Calculated properties

one-shot HSE06 on r2SCAN+rVV10 orbitals and geometries predicts that a freestanding (211)-oriented antipolar Pbca HfO₂ thin film with a thickness of 5 cation layers (indexed on a 10.0 × 5.2 × 5.0 Å cell, at +1.5% biaxial strain, bare) (remark: not checked against measurements; the k-mesh can miss a band edge) has an E_vac − E_VBM averaged over both surfaces of 7.71 eV, an Eea averaged over the two sides of 2.18 eV and a calculated energy band gap (counting any surface states) of 5.53 eV.

one-shot HSE06 on r2SCAN+rVV10 orbitals and geometries predicts that a Pca2_1 ZrO₂ (101) slab in vacuum (8 cation layers) (polar axis c, with 3 HCl taken up on each face per 37 Å² cell) (remark: this method missed its lab check; it may have no barrier to the lower form; sensitive to the arrangement of H; only metastable; the k-mesh can miss a band edge) has a depth of the bulk valence band maximum below the vacuum level of the positive polar face of 9.37 eV and an ionisation energy from the bulk band edge (polarisation's negative face) of 9.74 eV.